First-principles data

In the lab, unstrained Cu2O (cubic, Pn-3m) shows a = 4.27 Å (300 K) and a density of 6 g/cm³ (298 K).
Task: estimate the DFT (PBEsol) result for Cu2O (space group Pn-3m) (+1% uniaxial strain along [111]).
Answer: lattice constant a 4.233 Å, density ρ 6.268 g/cm3, average nearest-neighbour interatomic distance 1.833 Å, shortest O–neighbor distance in the first coordination shell 1.833 Å, largest O–ligand distance in the first coordination shell 1.834 Å and average lateral strain -0.484 %

Task: estimate the DFT (PBE) result for CuAu-I GaAlAs<sub>2</sub>.
Answer: calculated smallest direct gap 0.851 eV